Computed values

crystal & system & method & remark & core-level Ru 3d5/2 binding energy (from the Fermi level, calibrated to one measured line) [eV] & core-level Ru 3d5/2 binding-energy shift (relative to the substrate's own line) [eV] \\
\hline
Ru(0001), with a quarter layer of O in hcp hollows (2×2) & surface Ru atom (bonded to 9 Ru, and to N of the adsorbate; 1.2 Å below the adsorbate-free surface's top heavy atom) beside intact adsorbed tBuNH2, coverage 0.99 per nm² & RPBE ΔSCF on r2SCAN+rVV10 geometries & its lab check passed, but had no case like this & 279.71 & -0.29 \\